Computed values

Calculations on ZrTiNb4Si12 [P2] with r2SCAN meta-GGA yield an average nearest-neighbor distance at the 10-coordinate Nb site of 2.717 Å. With r2SCAN meta-GGA, we obtain for ZrNbSi4 [C2/m, monoclinic] an average nearest-neighbor distance at the 10-coordinate Nb site of 2.745 Å. With r2SCAN meta-GGA, we obtain for W2NbGe2Si4 [C2/m, monoclinic] an average nearest-neighbor distance at the 10-coordinate Nb site of 2.676 Å. With DFT (PBE), we obtain for NbTiGeSi3 [C2, monoclinic] an average nearest-neighbor distance at the 10-coordinate Nb site of 2.733 Å.